DFT results

compound & space group & case & theory & remark & result \\
\hline
β-Si3N4 & P63/m & interstitial Ta, charge 0, spin 1/2, about S6 symmetry, nucleus: Si with 4 N at 1.73 to 1.74 Å, 5.76 Å from the atom with the most spin, mean of 6 alike & HSE06 hybrid DFT & - & Voronoi spin population of the atom 0.000 electrons \\
clean (110) surface of tungsten & - & reaction Hf(NEtMe)4 → C12H31HfN4* + H* (by C-H scission; Hf(NEtMe)4 = tetrakis(ethylmethylamido)hafnium) at a full inhibitor layer of ethanol (bound by EtOH → C2H5O* + ½ H2; 6.7 per nm²), in-plane cell area 1.48 nm² & r²SCAN+rVV10 & an unconfirmed saddle; the inhibitors move aside, over an unknown barrier & Bader charge of the reacting C atom at the transition state -0.27 e; Bader charge of the reacting H atom at the transition state -0.22 e \\
low-density non-crystalline InGaZnO4 (mass density 4.75 g/cm³) & - & O atom (bonded to 1 Ga and 2 Zn; 3.67 Å from the defect) at interstitial H (charge -1; as a hydroxyl; nearest metals Zn at 2.5 Å, In at 2.9 Å, Ga at 3.3 Å, Ga at 3.4 Å and Zn at 3.6 Å) & r2SCAN meta-GGA & not checked against measurements; a learned potential made the glass; it may ionize in a larger cell; metals trap two of the electrons, and in HSE06 such forms are almost never as stable as charge +1; without the cell's charged background, about 0.2 eV higher per unit of positive charge; with the core hole its sign may differ & O 1s BE shift (initial state only) vs. mean O BE of the defect-free film -0.05 eV; initial-state chemical shift of the O 1s XPS binding energy from the same atom's defect-free value 0.08 eV \\
InAs & P63mc & slip by [0001] on (10-10), between atomic planes 2.49 Å apart & HSE06 on r²SCAN geometries & not checked against measurements; the cell has little or no gap; the true top may lie between two points & unstable SFE with out-of-plane relaxation only 1285 mJ/m² \\
ZnO & P63mc & interstitial He at the inversion domain boundary of the type IDB* on (10-10), charge 0 & HSE06 on r²SCAN geometries & not checked against measurements & minimum segregation energy over the fault sites (E_seg < 0 when bound) -0.281 eV \\
amorphous HfO2 with 6.7 OH groups/nm² & - & C atom (in C8H25HfN4; bonded to 3 H and N; one of 8 alike) of reacted Hf(NMe2)4 (turned into C8H25HfN4 (with H from the slab, on Hf and O)), coverage 0.84 × 10¹⁴ cm⁻² & HSE06 ΔSCF on r²SCAN+rVV10 geometries & its lab check passed, but had no case like this; one small patch, and a learned potential made the glass; other products may be lower & C 1s core-level binding energy (CLBE, from the surface's pre-adsorption vacuum level, aligned to one measured peak) 290.36 eV \\
Fe(acac)3 on hydroxylated α-Al2O3(0001) (15.3 bridging OH/nm²) & - & 0.73 intact molecules per nm² & ωB97M-V//r²SCAN+rVV10 & not checked against measurements & E_ad (negative values indicate attraction to the surface) -1.39 eV \\
ScSi (scandium monosilicide) & Cmcm & Si_Sc-V_Sc pair & r2SCAN meta-GGA & not checked against measurements; its lowest form is 2 × Sc vacancy plus Si interstitial; a lower path may exist & migration volume along a 4.7 Å³; ν_0 (Vineyard), a-axis hop 14 THz; magnitude of the imaginary frequency at the saddle point for migration along a 2.9 THz \\
gas-phase TS for HfI4 + Si(OH)(NH2)3 → Hf(OSi(NH2)3)I3 + HI & - & singlet path; second reactant: a molecular model of a silanol on nitride; surface modeled: silicon nitride & ωB97X-D3(BJ) & another of the model's groups binds in the highest saddle, which may lie too low & imaginary-mode wavenumber (magnitude) 587 cm^-1; length of the extra hafnium-nitrogen bond connecting the two reaction partners 2.37 Å; Mayer bond order of the extra hafnium–nitrogen bond connecting the two reactant fragments 0.47; sum of Hirshfeld charges on the atoms of the first reactant -0.08 e \\
As substituting for Si at the coincidence interface of C54 TiSi2(001) with Si-terminated 3C-SiC(111) & - & one solute atom per 0.59 nm², matched at 3:7 surface cells, rotated by 10.7°, SiC strained by 1.6% and 1%, with a the shortest axis and c the longest & DFT (PBEsol) & the same calculation in r2SCAN missed its lab check; an idealized interface, with no sites tried inside the SiC & Rice-Wang change in work of separation per solute atom, solute on the TiSi2 fracture surface (negative if embrittling) -0.73 eV \\
extra Li atom in fluorosilicate glass (SiOF) with 7% F & - & E_F = (E_VBM + E_CBM)/2 & r2SCAN meta-GGA & not checked against measurements; the glass is a bond-switching model & thermodynamically stable charge state 1 e \\
Si (elemental silicon) & - & Zn_Si-Li_i pair, charge -1, atom: Li with 1 Zn at 2.33 Å and 9 Si at 2.50 to 2.82 Å, part of the defect & HSE06 ΔSCF on r²SCAN geometries & such values missed their lab check, which had only other elements; one k-point can split like atoms by about 0.3 eV & Li 1s XPS chemical shift vs. interstitial Li (q = +1) -1.20 eV \\
one F atom replacing one O atom in amorphous In-Ga-Zn oxide (In:Ga:Zn atomic ratio 3:2:1) & - & charge -1, as a fluoride ion, with two electrons trapped near it, with F bonded to In at 2.14 Å, In at 2.23 Å, In at 2.45 Å & r2SCAN meta-GGA & a learned potential made the glass; in a larger cell the conduction band may take its electrons & ω_max of the defect (harmonic, host fixed) 343 cm^-1; Bader partial charge on that fluorine -0.81 e \\
a-InGaO (In:Ga = 1:5) & - & Ga atom (neighbours O at 1.93, 1.97, 1.98 and 2.00 Å; H at 1.62 Å; nearest metal Ga at 2.99 Å; 1.62 Å from the defect) at an O vacancy holding one H (charge -1; as H on metal; the missing O was bonded to 3 Ga; nearest metals Ga at 1.6 Å, In at 1.8 Å, Ga at 2.1 Å, Ga at 3.1 Å and Ga at 3.4 Å) & LAK ΔSCF on r²SCAN geometries & not checked against measurements; a learned potential made the glass; metals trap two of the electrons, and in HSE06 such forms are almost never as stable as charge +1; without the cell's charged background, about 0.2 eV higher per unit of positive charge & Ga 2p XPS binding energy shift vs. the mean over Ga atoms in the defect-free film 0.16 eV \\
BN & F-43m & Ge on B's site, charge +1 & r2SCAN meta-GGA & - & off-center displacement of Ge 0.00 Å \\
gas-phase dissociative ionization e⁻ + AlCl(OSiMe3) → Al(OSiMe3) + Cl⁺ + 2 e⁻ & - & - & B2GP-PLYP-D3(BJ)//ωB97X-D3(BJ) & not checked against measurements & thermochemical reaction threshold ΔE(0 K) 15.87 eV \\